PuH2Br (R-3m) was studied in HSE06 hybrid DFT, where its theoretical E$_{gap}$ equals 3.15 eV. YCu$_{7}$O$_{12}$ (Im$\bar{3}$) was studied in HSE06 hybrid DFT, where its theoretical E$_{gap}$ equals 1.88 eV.